Calculated properties

When the Sn3SeTe2 (11-20) surface (space group P-3m1, No. 164) (8.7 Å film) is calculated with DFT-PBEsol, the EA is 4.1 eV.
When a 2D sheet of ZrHfSeS2O3 is calculated with DFT-PBE (remark: doubtful), the EA is 4.2 eV.